Calculations on ZnCu2CrN (#123) ((001) plane strained biaxially by -4.5%) with GGA-PBEsol yield an a-axis lattice constant of 3.703 Å, a length of lattice vector c of 3.850 Å, a crystal density of 8.130 g/cm³, a mean nearest-neighbour (NN) spacing of 2.020 Å, a smallest first-neighbour distance of chromium of 1.925 Å and a longest Cr bond length in the first coordination shell of 1.925 Å.

With r²SCAN, we obtain for RhMgF6 (#143) an atomic volume of 12.1 Å³/atom.